clean anatase TiO2(101) surface, surface O atom (bonded to 2 Ti, and to Al of the adsorbate; level with the adsorbate-free surface's top heavy atom) beside intact adsorbed AlCl3, coverage 0.86 per nm²; r2SCAN+rVV10; shortest O-Ti bond distance 1.95 Å; largest bonded O–Ti distance 2.00 Å; length of the O-Al bond to the adsorbed species 1.77 Å